Simulation summary

Calculations on a neutral Ag-on-Pd antisite in Pd3Ag2S (P4132) (24-atom cell) with DFT (PBEsol) yield a DOS near E_F (about ±0.4 eV) of 0.340 states/eV per atom.

Calculations on a neutral Ti vacancy (site 3 of 4) in Ti9ZnIn2 (P4/mmm) (24-atom cell) with hybrid DFT (HSE06) yield a DOS near E_F (about ±0.4 eV) of 0.825 states/eV per atom.